DFT results

Formula	Symmetry	Case	Method	Remark	Result	observed
GaAl2N3	P3m1	-	GGA-PBEsol	-	directionally averaged hole effective mass (harmonic mean) 0.698 m0	-
Rh	Fm-3m	-	GGA-PBEsol	-	bulk modulus 296 GPa	bulk modulus = 270.4 GPa (298 K, isothermal)
Al13Os4	C2/m	ε_[100] = -1.5%, uniaxial	PET-OMat-S (machine-learned potential)	-	V/N 15 Å^3/atom	-
CaCO3	Pnma	biaxial ε∥ = +1.6%, (001) plane	r²SCAN	-	distance from C to its farthest first-shell neighbor 1.296 Å; out-of-plane strain ε⊥ for the (001) orientation -2.511 %	-
Ga3NPAs	Cm	biaxial ε∥ = +1%, (001) plane	PET-MAD-S 1.6 (machine-learned potential)	-	V/N 18 Å^3/atom	-
zircon-type ScPO4	-	ε_[110] = +0.75%, uniaxial	GGA-PBE	-	calculated minimum direct band gap 4.924 eV	-
WMoO4	Cm	-	RPBE	doubtful: it includes the strain energy of another functional's geometry	formation energy from the elements -1.7 eV/atom	-
Li2TaNbO6	R3	-	r²SCAN	-	directionally averaged hole effective mass (harmonic mean) 1.942 m0	-
Cs2BaPbCl6	P4/mmm	-	MACE-MPA-0+D3(BJ) (machine-learned potential)	without LO-TO splitting	highest optical phonon frequency at Γ 259 cm-1	-
TiSSe	P-3m1	keeping the ZrSSe lattice	GGA-PBE	-	calculated band gap 0.0 eV	-
VSnS4	P-3m1	+1% uniaxial strain along [1-100]	PBE+D3(BJ)	-	calculated band gap 0.0 eV	-
CuZnO2	P-4m2	-	HSE03	-	net magnetic moment μ 0.2 μB per atom	-
AgCuAu2	P4/mmm	-	MS2	doubtful: it includes the strain energy of another functional's geometry	formation energy from the elements 0.0 eV/atom	-
Mn2AlSb	P21	ε_[001] = +1%, uniaxial	GGA-PBE	-	calculated band gap 0.0 eV	-
InF3	Pm-3m	-	GGA-PBE	-	lowest ω_opt(Γ) (< 0 if imaginary) 103.1 cm-1	-
ordered In0.5Ga0.5S	-	nanosheet, strained +1% along both in-plane axes	GGA-PBEsol	-	⟨dNN⟩ 2.442 Å; thickness d from the bottommost to the topmost atom 4.887 Å; minimum distance from Ga to its nearest neighbors 2.393 Å; distance from Ga to its farthest first-shell neighbor 2.608 Å	-
TiGe2O6	C2	-3% biaxial strain in the (010) plane	HSE	-	calculated minimum direct band gap 5.993 eV	-
VSnSe4	-	nanosheet, -1% in-plane uniaxial strain perpendicular to the shortest lattice vector	WC	-	density of states within about 0.2 eV of the Fermi energy 0.471 states/eV per atom	-
ZrN	P63/mmc	-	r²SCAN	-	lowest ω_opt(Γ) (< 0 if imaginary) 177.7 cm-1	-
TaSi3Ge4	P-43m	-	r²SCAN+rVV10	-	formation energy from the elements 0.4 eV/atom	-
NbMoN2	Pmm2	biaxial ε∥ = -2.4%, (001) plane	optB88-vdW	-	density of states within about 0.2 eV of the Fermi energy 0.400 states/eV per atom; E(ε) − E(0) 30.06 meV atom⁻¹; mean biaxial stress (tension positive) -19.19 GPa	-
TbN	Fm-3m	-	GGA-PBEsol	-	⟨vF⟩ 1.717 10⁵ m/s; largest single-site spin moment (m_max) 6.313 μB	ordered moment = 7 μB (rock salt, for Tb)
LiAlS2	R3m	-	GW (G₀W₀@PBE)	-	calculated band gap 3.3 eV	-
Pb2HfSnO6	I4mm	at a pressure of 2 GPa	AM05	-	directionally averaged hole effective mass (harmonic mean) 0.635 m0	-
AgBP2S6	-	nanosheet, strained -1.5% along both in-plane axes	MACE-MPA-0 (machine-learned potential)	-	lowest ω_opt(Γ) (< 0 if imaginary) 31.32 cm-1	-
CuAu-ordered Ga0.5Al0.5N	-	-	GGA-PBE	without LO-TO splitting	highest optical phonon frequency at Γ 671 cm-1	-
Ba2MnMoO6	I4/mmm	-	GGA-PBE	not the ground state	formation energy from the elements -2.4 eV/atom	-
MnFePt6	P4/mmm	-	GGA-PBEsol	-	formation energy from the elements -0.2 eV/atom	-
LaBiIn2O6	P-3m1	biaxial ε∥ = -1.6%, (0001) plane	PET-OMat-S (machine-learned potential)	-	V/N 16 Å^3/atom	-
MnFeGe	P63/mmc	biaxial ε∥ = -0.5%, (0001) plane	GGA-PBEsol	-	net magnetic moment μ 0.9 μB per atom	-
PbZnSe2	P3m1	-	GLLB-SC	-	directionally averaged hole effective mass (harmonic mean) 0.592 m0	-
Zr4Co2In5	P2/m	-1.5% biaxial strain in the (001) plane	GGA-PBE	-	density of states within about 0.4 eV of the Fermi energy 0.551 states/eV per atom; E(ε) − E(0) 4.964 meV atom⁻¹; mean biaxial stress (tension positive) -2.609 GPa	-